Computed values

CaInGaSn (Pmmm) | r²SCAN | unscreened intraband plasma energy: 7.29 eV | lowest unscreened intraband plasma energy over electric-field directions: 6.42 eV | energy of the lowest-lying plasmon: 12.72 eV | −ε′/ε″ (633 nm): 1.2 | solar absorptance of an opaque sample: 19 % | daylight transmittance of a 10 nm film: 20 %
ZrTaCr4 (F-43m) | r²SCAN | DOS(E_F) (with SOC): 0.54 per eV per atom | cohesive energy including spin-orbit coupling: 4.39 eV/atom